Calculated properties

crystal, space group, method, result
Cr, Pm3̄n, "r²SCAN, with independent particles", film extinction coefficient at 193 nm 2.50; refractive index n of the film at 193 nm 0.84
GdIrSi₃, I4mm, "r²SCAN, with independent particles", film extinction coefficient at 193 nm 2.29; refractive index n of the film at 193 nm 1.85; film thickness required to reach an optical density of 3 at 193 nm 46 nm
CsCl-type MgRh, -, "r²SCAN, with independent particles", film extinction coefficient at 193 nm 1.34; refractive index n of the film at 193 nm 1.00
Li2Mn3(BO3)3, P1, "r²SCAN+U with the gap of HSE06, with independent particles", film extinction coefficient at 193 nm 0.26; refractive index n of the film at 193 nm 1.93